Crystal; Space group; System; Functional; Remark; Result
SnPtS4; P2/m; -2% biaxial strain in the (100) plane; GW (G0W0 from PBE); -; calculated electronic band gap 1.80 eV
Cs4WTeO6; P3; +6.75% shear strain between [1-100] and [11-20]; B3LYP; -; calculated direct gap Eg,dir 3.869 eV
In1 N2 Sc1; Cm, #8; -; PBE; doubtful: it includes the strain energy of another functional's geometry; formation energy from the elements -0.73 eV per atom
pyrochlore cadmium pyrotantalate; -; -; PBE; -; hole effective mass (harmonic mean over directions) 1.836 m_e